La4SbSe2S (Imma, no. 74)
functional: r2SCAN+rVV10
formation enthalpy: -2.11 eV per atom